Crystal  Symmetry  Case  Functional  Remark  Result
W12V13Ti2  Cm  dopants far apart  r2SCAN  -  density of states within about 0.4 eV of the Fermi level 1.058 states/eV per atom
Fe2MnScC  P4/mmm  -  PBEsol  -  density of states within about 0.4 eV of the Fermi level 0.956 states/eV per atom; largest spin moment on one atom 1.478 μB
Al3In3NP5  P3m1  -  HSE06  -  calculated widest gap near the Fermi level 0.362 eV; calculated gap between filled and empty levels 0.362 eV
AlLa2Si  P2_1/m  (100) slab, 11.7-Å-thick slab  LDA  doubtful: it includes the strain energy of another functional's geometry  surface energy 1.2 J/m2
Zn4Ge4Te3Se  P3m1  -  LDA  doubtful: the cell and its end members may not have kept one structure  energy of mixing from ZnGeTe and ZnGeSe in the P3m1 structure 9.046 meV/atom
Al2PAs  Pmn2_1  (100) slab, 9.8-Å-thick slab  r2SCAN  -  surface energy 0.9 J/m2
GaAlY2O6  P2_1/c  -  PBEsol  -  formation energy -3.2 eV/atom
ZrSn4S2Se8  P3m1  neutral Sn vacancy (site 4 of 4), 45-atom cell, from the pure elements  LAK  doubtful: it includes the strain energy of another functional's geometry  formation energy 5.7 eV
quaternary Heusler SnCoRhMn  -  -  PBEsol  -  density of states within about 0.2 eV of the Fermi level 0.280 states/eV per atom; mean Fermi velocity 6.268 10⁵ m/s; spin polarisation near the Fermi level 81.60 %; largest spin moment on one atom 3.488 μB
TiNi3Al4  I4/mmm  (100) surface, 9.7 Å film  PBEsol  -  surface energy 1.9 J/m2
In6N2PAs3  P1  neutral P-on-N antisite (site 2 of 2), 24-atom cell, from the pure elements  PBEsol  -  formation energy -1.1 eV
Tl3TiTa4  Cmmm  -  PBEsol  -  volume 19 Å³/atom
SrCO3  P2_1/m  -  LDA  -  hole mass (harmonic mean over directions) 2.017 m_e
Ni4PdCo2  R-3m  (11-20) slab, 3.8-Å-thick slab  r2SCAN  -  magnetic moment 1.1 μB/atom
SnZrHf  P31m  substitutional niobium impurity at the hafnium site, 1-in-9 replacement  r2SCAN+D3(BJ)+SOC  -  density of states within about 0.4 eV of the Fermi level 0.513 states/eV per atom
TiNiSi-type SnPdLa  -  -  PET-MAD-S 1.6 (machine-learned potential)  -  formation energy -1.0 eV/atom